Calculated properties

* Cs₃VTe₄ in I4̄3m: DFT-HSE06 calculated VBM–CBM gap 1.72 eV
* IrAgCu2Al4 in P3m1, +0.8% uniaxial strain along [0001]: MN12-L calculated VBM–CBM gap 0.00 eV